Q: What does rVV10 give for a neutral Se-on-Te antisite in HfTiSe2Te2 in P-3m1 (54-atom cell)?
A: The density of states within about 0.4 eV of the Fermi level is 0.512 states/eV per atom.

Q: What does DFT-r2SCAN give for tetragonal HfZrSn(001) in P4/nmm, tetragonal (7.9 Å film)?
A: The work function is 3.65 eV.

Task: estimate the HISS result for trigonal InMnGaF$_6$(11-20) in P312, trigonal (5.4 Å film) (remark: doubtful: it includes the strain energy of another functional's geometry).
Answer: surface energy 0.20 J/m²

Task: estimate the DFT-HSE06 result for tetragonal Rb$_4$OBr$_2$(100) in I4/mmm, tetragonal (13.5 Å film).
Answer: electron affinity 1.36 eV

Q: What does HSEsol give for cubic Nb$_4$Co$_4$SiGe$_3$ in P-43m, cubic?
A: The theoretical band gap is 1.65 eV.

Q: What does B3LYP give for BiNbO4 in I41/a?
A: The theoretical widest gap near the Fermi level is 4.413 eV and the theoretical gap between filled and empty levels is 4.413 eV.
When BiNbO4 (phase not stated) is measured, the band gap is 2.6 eV.

Task: estimate the DFT-HSE06 result for Ba substituting for Sr (site 1 of 2) in Sr2CrN3 in P-1 (1 in 12) (remark: doubtful: it includes the strain energy of another functional's geometry).
Answer: substitution energy 0.38 eV

Q: What does PET-MAD-S 1.6 (machine-learned potential) give for tetragonal HfMo$_2$Ga$_2$(101) in P4/mbm, tetragonal (10.6 Å film)?
A: The surface energy is 2.46 J/m².

Q: What does DFT-PBEsol give for monoclinic K$_2$HOBr(100) in P2$_1$/m, monoclinic (19.0 Å film)?
A: The electron affinity is 1.08 eV.

Task: estimate the DFT-PBEsol result for rhombohedral Ga$_2$Al$_3$N$_3$P$_2$ in R3m, rhombohedral.
Answer: density of states within about 0.4 eV of the Fermi level 0.102 states/eV per atom

Task: estimate the HISS result for trigonal Mn$_2$Fe$_5$Co in P3m1, trigonal.
Answer: density of states within about 0.2 eV of the Fermi level 0.461 states/eV per atom

Q: What does HISS give for N substituting for C (site 1 of 2) in Ti5C4O in R-3m (1 in 16)?
A: The density of states within about 0.4 eV of the Fermi level is 0.281 states/eV per atom.

Task: estimate the HSE06+D3(BJ) result for a neutral S vacancy (site 2 of 5) in HfSn3S5Se3 in Pm (36-atom cell, from the pure elements) (remark: doubtful: it includes the strain energy of another functional's geometry).
Answer: formation energy 3.40 eV

Task: estimate the optB88-vdW result for a Pb-on-Bi substitution (PbBi) in rhombohedral SrBi$_2$Al$_2$O$_7$ in R32, rhombohedral (1 in 8).
Answer: theoretical widest gap near the Fermi level 2.747 eV and theoretical gap between filled and empty levels 0.463 eV

Task: estimate the DFT-r2SCAN result for a neutral Au monovacancy (VAu) in monoclinic InAuAs$_2$ in C2/m, monoclinic (36-atom cell, from the pure elements).
Answer: formation energy 1.41 eV

Q: What does DFT-r2SCAN give for α-cristobalite GeO$_2$(001) (10.8 Å film)?
A: The electron affinity is 5.64 eV.

Task: estimate the DFT-r2SCAN result for tetragonal PuMn$_2$Si$_2$(100) in I4/mmm, tetragonal (3.8 Å film) (remark: doubtful: it includes the strain energy of another functional's geometry).
Answer: surface energy 2.64 J/m²

Task: estimate the WC result for a Na-on-La substitution (NaLa) in double perovskite MgLa$_2$GeO$_6$ (1 in 8) (remark: doubtful: it includes the strain energy of another functional's geometry).
Answer: substitution energy 8.50 eV

Q: What does DFT (LDA) give for a neutral Al monovacancy (VAl) (site 2 of 4) in trigonal In$_2$Al$_4$N$_5$As in P3m1, trigonal (48-atom cell, from the pure elements) (remark: doubtful: it includes the strain energy of another functional's geometry)?
A: The formation energy is 0.81 eV.

Q: What does PET-OMat-S (machine-learned potential) give for hexagonal CaPtSn in P-62m, hexagonal?
A: The elastic constant C44 is 41.23 GPa, the Poisson's ratio (Hill average) is 0.332, the longitudinal speed of sound in a polycrystal is 3.672 km/s, the transverse speed of sound in a polycrystal is 1.840 km/s and the elastic Debye temperature is 217.2 K.

Q: What does SevenNet-0 (machine-learned potential) give for LuAlH4F2 in I4/mmm (remark: doubtful: the cell and its end members may not have kept one structure)?
A: The energy of mixing from LuAlF6 and LuAlH6 in the Fm-3m structure is 77.94 meV/atom.

Task: estimate the HISS result for a neutral S vacancy (site 2 of 2) in a sheet of ZrS2Br2 (30-atom cell).
Answer: theoretical widest gap near the Fermi level 2.945 eV and theoretical gap between filled and empty levels 2.945 eV

Task: estimate the r2SCAN+D4 result for a neutral B self-interstitial (B$_\text{i}$) in monoclinic Ga$_3$Al$_4$BN$_8$ in Cm, monoclinic (48-atom cell, from the pure elements) (remark: doubtful: it includes the strain energy of another functional's geometry).
Answer: formation energy 3.66 eV

Q: What does DFT-PBEsol give for the (101) surface of La2Pt2Au in P4/mbm (12.1 Å film)?
A: The surface energy is 1.16 J/m².

Task: estimate the DFT-PBEsol result for the (110) surface of ScHfRuCo in F-43m (4.4 Å film).
Answer: density of states within about 0.2 eV of the Fermi level 0.724 states/eV per atom

Q: What does r2SCAN+SOC give for tetragonal BaLa$_3$(110) in P4/mmm, tetragonal (5.2 Å film)?
A: The surface energy is 0.55 J/m².

Task: estimate the DFT-HSE06 result for an I-on-S substitution (IS) (next to 4 Cd) in trigonal ordered Cd$_{0.5}$Hg$_{0.5}$S in P3m1, trigonal (1 in 16).
Answer: theoretical widest gap near the Fermi level 0.833 eV and theoretical gap between filled and empty levels 0.000 eV

Q: What does DFT-r2SCAN give for NaCl-type YS?
A: The density of states within about 0.2 eV of the Fermi level is 0.438 states/eV per atom and the mean Fermi velocity is 9.032 10⁵ m/s.

Q: What does DFT-r2SCAN give for tetragonal Rh$_2$MoO$_6$(001) in P4$_2$/mnm, tetragonal (9.0 Å film)?
A: The surface energy is 1.57 J/m².

Task: estimate the SevenNet-0 (machine-learned potential) result for a Si-on-As substitution (SiAs) in tetragonal InAl$_2$As$_2$Sb in I-4m2, tetragonal (1 in 10).
Answer: substitution energy 1.08 eV

Q: What does DFT-HSE06 give for a (001)-cut slab of Ca$_8$Mg$_2$Rh (about 13 Å thick (on the ordered crystal's own axes), with Li for the outermost Ca)?
A: The density of states within about 0.2 eV of the Fermi level is 0.647 states/eV per atom.

Q: What does r2SCAN+rVV10 give for Pb substituting for In in InAl5P3Sb3 in P3m1 (1 in 4)?
A: The theoretical gap between filled and empty levels is 0.000 eV.